Simulation summary

amorphous InGaZnO4, O atom (neighbours Ga at 1.85 Å (which has 4 O), In at 2.09 Å (5 O), In at 2.23 Å (5 O); 2.83 Å from the defect) at an O vacancy (charge +2; the missing O was bonded to 3 In and 1 Ga; nearest metals In at 2.2 Å, Ga at 2.2 Å, In at 2.4 Å, In at 2.9 Å and Zn at 3.5 Å) by LAK on r²SCAN geometries (remark: such values missed their lab check; a learned potential made the glass) -> ¹⁷O QCC (C_Q) -4.24 MHz, electric field gradient asymmetry parameter 0.56